DFT results

formula & symmetry & case & theory & remark & result \\
\hline
WSi$_2$ (tungsten silicide) & I4/mmm & (112) surface, outer planes as cut: W/Si/Si/W at depths of 0.0/0.7/1.3/2.0 Å, axes: 3.2 × 3.2 × 7.9 Å & r2SCAN+rVV10//rev-vdW-DF2 & not checked against measurements & surface energy γ (at mid-range chemical potentials) 3.84 J/m^2 \\
O vacancy with added S near the amorphous Al$_2$O$_3$/amorphous InGaZnO$_4$ interface & - & distance from interface 1 into the amorphous InGaZnO$_4$: 2.4 Å & TASK & one site in one model; the glass itself may hold the carrier; includes a wider rearrangement of the stack; the same calculation in HSE06 missed its lab check & (+4/0) charge transition level above the VBM of amorphous InGaZnO$_4$ 0.80 eV; (+2/0) charge transition level above the VBM of amorphous InGaZnO$_4$ 0.75 eV \\
aqueous-phase HNO$_2$ & - & singlet, protonated at O; ligand, in any protonation state: nitrite & ωB97M-V/SMD//B3LYP-D4 with 12 explicit outer waters & - & mean total outer-water charge ⟨Q$_{IAO}$⟩ 0.12 e \\
4-layer stack of InSe in AbbA BccB CbbC AccA stacking & - & registry given bottom first, anions in caps & HSE06 on r2SCAN+rVV10 geometries & not checked against measurements & calculated bandgap energy 1.52 eV \\
clean ruthenium (0001) surface & - & reaction RuO4 → RuO3* + O* at a full inhibitor layer of ethanol (bound by EtOH → C2H5O* + ½ H2; 5.7 per nm²), less one molecule per cell,, simulation cell cross-section 1.57 nm² & r2SCAN+rVV10 & not checked against measurements; an unconfirmed saddle; other bonds change too; the inhibitors move aside, over an unknown barrier & transition-state energy referenced to the reactants at infinite separation -5.09 eV; inhibitor-induced shift in transition-state energy (inhibited minus uninhibited surface, each at its best site) 0.17 eV \\
polar orthorhombic (Pca21) Hf$_{0.5}$Zr$_{0.5}$O$_2$ with Ta on 3.12% of the cation sites and N on 1.56% of the anion sites & - & unstressed, one Zr$_{16}$Hf$_{15}$TaO$_{63}$N SQS, uniform polarization inversion, SA-type oxygen displacement across the cation planes, Pbcm structure on the path & GGA-PBEsol & the same calculation in r2SCAN+rVV10 missed its lab check; real films switch at far lower fields & intrinsic coercive field from the maximum slope of the switching path, forward 18.5 MV/cm; intrinsic coercive field from the maximum slope of the switching path, backward 18.0 MV/cm \\
quartz (SiO$_2$) & P3$_2$21 & Au in an interstitial position (Au$_{i}$), ground-state structure at each charge state q & r²SCAN & a doubtful state; not checked against measurements & relaxation volume at charge -1, Fermi level at the top of the valence band 46.3 Å^3; relaxation volume of the defect with charge -1, electron chemical potential at the CBM 31.3 Å^3; strain derivative of the defect formation energy, dE_f/dε, for biaxial tension in the (001) plane, q = -1, E$_F$ at the VBM -268 meV/%; minimum ∂E$_{form}$/∂ε over orientations, uniaxial tension along [100] with lateral relaxation, charge state -1, Fermi level at E$_v$ -127 meV/%; max. dE_f/dε over orientations (uniaxial stress ∥ [100], tensile ε > 0, q = -1, E$_F$ = E$_{VBM}$) -95 meV/% \\
otherwise bare GaP(001)(2×4) mixed-dimer surface & - & reaction H2(g) + CH3* → H* + CH4(g) (exchange with a surface group; the molecule's H atom bonds to the surface group's C atom, and the rest of the molecule stays on the surface) at a surface Ga atom, adjacent P-H group, surface supercell of 2.36 nm² & transition-state theory on r2SCAN+rVV10 & not checked against measurements & log10 of the reaction rate per free site in s⁻¹ from the gas at 1 Torr and 400 °C -8.7; log10 of the reaction rate per free site in s⁻¹ from the gas at 1 Torr and 550 °C -6.4; log10 of the reaction rate per free site in s⁻¹ from the gas at 1 Torr and 700 °C -4.8 \\
bare monoclinic HfO2(-111) & - & reaction Hf(hfac)2* + Hhfac(g) → Hf(hfac)3* + H* (on O) at a top Hf atom (originally bonded to 6 O), 1.31 nm² cell & HSE06-D3(BJ)//r2SCAN+rVV10 & not checked against measurements; a state may be metastable; crowded by its periodic images; the last uptake includes an O atom's return to its site & ΔE$_{uptake}$ of the ligand 0.39 eV \\
wurtzite GaN with Zn on 8.33% of the cation sites and Si on 8.33% of the cation sites & - & (0001) film at +2% biaxial strain, one quasi-random Ga40Zn4Si4N48 cell & LDA & not checked against measurements & kt2 (electromechanical coupling) 2.9 % \\
WCl$_6$ on the bare (101) surface of anatase TiO$_2$ & - & coverage 0.86 per nm², reacted: split into WCl5 (on O and Ti) and Cl (on Ti), 1 W-Cl bond opened & r2SCAN+rVV10 & not checked against measurements; other products may be lower & E$_{ads}$ for reactive adsorption from the gas phase (negative if exothermic) -1.80 eV \\
wurtzite-structure Al$_{0.67}$Sc$_{0.33}$N with 16.7% of its cation sites occupied by La & - & (0001) film, -1% biaxial strain, one Al$_{24}$Sc$_{16}$La$_8$N$_{48}$ SQS, single-domain & r²SCAN & not checked against measurements & elastic modulus C11 211 GPa; elastic modulus C12 126 GPa; elastic modulus C13 116 GPa; elastic modulus C33 211 GPa; elastic modulus C44 66 GPa \\
the gas-phase reaction Pb(OMe)4 → PbH(OMe)3 + HCHO & - & - & PBE0-D3(BJ) & not checked against measurements & one-step activation enthalpy at 298 K 174.7 kJ/mol; molar entropy of activation for one step at 298 K and 1 bar -11 J/(mol K) \\
monolayer MoS$_2$ with 8.6 H per nm² adsorbed & - & 1.40 nm^2 surface supercell & r2SCAN+rVV10 & a rebuilt layer, which a real surface needn't reach & number of cleaved back bonds in the supercell 8 \\
InGaZnO4 (R3m) with Ta on 25% of the In sites (3.1×10²¹ cm⁻³) & - & crystal with Ga and Zn in separate layers, periodic array of neutral dopants, at the undoped r2SCAN lattice, no spin-orbit coupling & TASK on r2SCAN geometries & the same calculation in HSE06 missed its lab check; dopant states pin the Fermi level, so the carrier count is an estimate & calculated dopant-induced band-gap change ΔE$_g$ between host-derived band edges -0.066 eV \\
amorphous In-Ga-Zn oxide (In:Ga:Zn = 3:2:1) & - & O atom (bonded to 4 In; 3.60 Å from the defect) at interstitial H (charge -1; as a hydroxyl; nearest metals Zn at 2.3 Å, In at 2.5 Å, Ga at 2.6 Å, In at 2.8 Å and In at 3.4 Å) & LAK on r2SCAN geometries & such values missed their lab check; a learned potential made the glass; it may ionize in a larger cell; metals trap two of the electrons, and in HSE06 such forms are almost never as stable as charge +1 & ¹⁷O NMR quadrupolar coupling parameter C_Q 2.35 MHz \\
In-Ga-Zn oxide (amorphous, 5:1:6 metal atomic ratio) & - & O atom (bonded to 2 In and 2 Zn; 2.92 Å from the defect) at an O vacancy holding two H (charge +2; as one H on metal and a hydroxyl; the missing O was bonded to 1 In and 3 Zn; nearest metals Zn at 1.8 Å, In at 2.0 Å, Zn at 2.4 Å, Zn at 2.4 Å and In at 3.6 Å) & HSE06 on r2SCAN geometries & such values missed their lab check; a learned potential made the glass; includes a lasting rearrangement of the glass; the sign means little, as η is near 1 & ¹⁷O NMR quadrupolar coupling parameter C_Q 1.46 MHz \\
amorphous In-Zn oxide (In:Zn = 1:3) & - & O atom (neighbours Zn at 1.94 Å (which has 4 O), Zn at 1.94 Å (3 O), Zn at 1.99 Å (4 O), In at 2.13 Å (5 O); 3.09 Å from the defect) at an O vacancy holding one H (charge -1; as H on metal; the missing O was bonded to 1 In and 3 Zn; nearest metals Zn at 1.5 Å, Zn at 1.8 Å, In at 2.0 Å, Zn at 2.5 Å and Zn at 3.1 Å) & HSE06 on r2SCAN geometries & such values missed their lab check; a learned potential made the glass; it may ionize in a larger cell; metals trap two of the electrons, and in HSE06 such forms are almost never as stable as charge +1 & ¹⁷O NMR quadrupolar coupling parameter C_Q -1.89 MHz; η$_Q$ 0.42 \\
TaSi2 & P6222 & Ti migration by the interstitial mechanism & r²SCAN & - & magnetic moment of Ti at the transition state 0.0 Bohr magnetons; saddle-point relaxation volume 21.2 Å^3; minimum Ti-Si distance at the transition state 2.31 Å; minimum Ti-Ta distance at the transition state 2.56 Å \\
α-Al$_2$O$_3$ & - & vanadium substitutional on Al, q = -1, 3 unpaired spins & HSE06 & - & on-site force constant of V along the softest direction 22.6 eV/Å²; intermediate principal value of the onsite force-constant tensor Φ$_{ii}$ of the vanadium atom 25.9 eV/Å²; on-site spring constant k$_{max}$ of vanadium in the direction of greatest stiffness 25.9 eV/Å² \\
the gas-phase dissociation GaF3(OMe2)⁺ (in loosely held pieces) → GaF2(OMe2)⁺ + F & - & - & ωB97M-V//ωB97X-D3(BJ) & not checked against measurements & fragmentation energy at 0 K 1.90 eV \\
clean, fully strained Si$_{0.75}$Ge$_{0.25}$(001)-2×1, lattice-matched in plane to Si (strain −1.0%) & - & reaction SiH4(g) → SiH3* + H* (dissociative adsorption) at the two atoms of one dimer (bare Si and bare Si), periodic surface cell, 2.36 nm² & transition-state theory on RPBE//r2SCAN+rVV10 & r2SCAN+rVV10 missed its lab check on barriers; one random arrangement of the alloy & log10 of the reaction rate per free site in s⁻¹ from the gas at 1 Torr and 400 °C -0.4; log10 of the reaction rate per free site in s⁻¹ from the gas at 1 Torr and 600 °C 0.4; log10 of the reaction rate per free site in s⁻¹ from the gas at 1 Torr and 800 °C 0.9; log10 of the reaction rate per free site in s⁻¹ from the gas at 1 Torr and 1000 °C 1.3 \\
amorphous Si3N4 with 4.3 NH2 and 4.3 NH per nm² & - & reaction BuCCH → C6H9* + H* (by C-H scission, opening one of the surface's Si-N bonds; BuCCH = 1-hexyne), 1.16 nm² cell & ωB97M-V//r2SCAN+rVV10 & r2SCAN+rVV10 missed its lab check on barriers; its edge-sharing tetrahedra may be unusually reactive; one patch of a glass that a learned potential made; the slab has a lower form & surface reaction barrier starting from the adsorbed state 1.62 eV; transition-state energy referenced to the reactants at infinite separation 0.79 eV \\
amorphous In-Ga-Zn oxide (In:Ga:Zn = 5:1:3) & - & O atom (neighbours Ga at 1.81 Å (which has 4 O), Zn at 1.94 Å (4 O), In at 2.27 Å (5 O); 2.98 Å from the defect) at an O vacancy (charge +1; the missing O was bonded to 4 In; nearest metals In at 2.0 Å, In at 2.0 Å, In at 2.3 Å, In at 3.6 Å and In at 3.7 Å) & LAK on r2SCAN geometries & a learned potential made the glass; it may ionize in a larger cell; this form is never the stable one in HSE06 & integrated s spin density within the atom's PAW sphere 0.006 electrons; atomic p spin population (PAW sphere) 0.045 electrons \\
gaseous CH2FO & - & name: fluoromethoxy radical & ωB97M-V//ωB97X-D3(BJ) & - & O(2p) character of the hole left by vertical ionisation 84 %; F(2p) character of the hole left by vertical ionisation 9 %; H(1s) character of the hole left by vertical ionisation 4 %; r.m.s. radius of the orbital that loses an electron on vertical ionisation 1.1 Å \\
N(CH$_3$)$_3$* on Al/Ni-terminated NiAl(110) & - & - & detailed balance with unit sticking on rev-vdW-DF2 & this method missed its lab check on binding energies & lg(k$_{des}$/s⁻¹) at T = 200 °C 7.0; lg(k$_{des}$/s⁻¹) at T = 300 °C 8.6; lg(k$_{des}$/s⁻¹) at T = 400 °C 9.8 \\
second intermediate in the aqueous cleavage of the Si-O bond of Si(OSiH3)2(OCH3)-OSiH3 (a cluster model of SiO2) by water & - & 3 further explicit waters, in pure water, associative path; at this point: adduct & B3LYP-D4/C-PCM & - & Si–O distance to the leaving group 1.757 Å \\
bond scission of adsorbed Nb(CH$_3$)$_2$ that gives Nb(CH$_3$)* and CH$_3$* on the Si-terminated (10$\bar{1}$2) surface of NbSi$_2$ & - & - & harmonic transition-state theory on rev-vdW-DF2 & this method missed its lab check on barriers & log10(k$_{rev}$/s⁻¹) at 300 °C, per site at unit coverages 7.1 \\
In$_2$O$_3$ in the amorphous phase & - & In atom (bonded to 5 O at 2.02 to 2.21 Å), pristine structure from quench run 1 & HSE06 on r2SCAN geometries & such values missed their lab check, which had only other elements; a learned potential made the glass & quadrupole coupling constant C_Q of ¹¹⁵In 210 MHz \\
gas-phase dissociation SiH3(NHMe) → SiH3 + NHMe & - & - & CCSD(T)//ωB97X-D3(BJ) & not checked against measurements & D_0 4.07 eV \\
AlN(0001), with NH2 on three in four of the top Al atoms and NH3 on the rest, carrying the product of Ru(tmm)(CO)3 → Ru(tmm)(CO)2* + CO & - & reaction Ru(tmm)(CO)2* + H2 → Ru(tmm)(CO)(H2)* + CO, 1.00 nm² cell & rev-vdW-DF2//r2SCAN+rVV10 & not checked against measurements; the polar slab has an unscreened field; the precursor's own reaction is doubtful; the reference surface relaxed to a lower form & transition-state energy referenced to the reactants at infinite separation 2.06 eV; energy of the adsorbed products relative to the separated reactants 1.35 eV; reaction energy including product desorption, relative to the separated reactants 1.52 eV; energy cost of desorbing the volatile by-product 0.17 eV \\
gas-phase reaction AlH2(MeCp) → AlH + MeCpH & - & MeCpH: 1-methylcyclopentadiene & rev-vdW-DF2//PBE0-D3(BJ) & the same calculation in ωB97M-V missed its lab check on main-group barriers; the saddle lies below the separated products; a bond opens before this saddle, over an unknown barrier & ΔH‡(298 K), single step 184.7 kJ/mol \\